Simulation summary

We ran rev-vdW-DF2 on RbAsCl₆ (R-3) and found that its density is 2.95 g/cm3 and its decomposition energy (negative if stable) is 33 meV atom⁻¹.

We ran DFT (r2SCAN) on LiSrPd (P-6m2) and found that its density is 4.57 g/cm3, its decomposition energy (negative if stable) is 65 meV atom⁻¹, its cohesive energy is 2.85 eV atom⁻¹ and its density of states at the Fermi energy is 0.47 per eV per atom.